First-principles data

When C on O's site next to C on O's site in HfO2 [Pca21] (charge +2, at a 4-fold site of O, C1 symmetry, local vibrational mode: the only one, mainly a stretch of C-C) is calculated with r2SCAN (remark: its lab check passed, but had no case like this), the isotope shift of the harmonic wavenumber (¹³C in place of ¹²C at both of the defect's C) is -73.1 cm-1.
We ran RPBE//r2SCAN+rVV10 on the etch step (*O)3Si(OH) + HCl(g) → (*O)2SiCl(OH) + *OH (HCl breaking the Si-O back bond) on low quartz SiO2(10-10) with 7.6 vicinal silanols per square nanometre (cell area 1.31 nm²) (remark: not checked against measurements) and found that its adsorption energy before reaction (negative if bound) is -0.04 eV, its reaction energy (from the separated reactants to the product) is 1.96 eV and its reaction energy (from the separated reactants to the product, at the best site found) is 0.78 eV.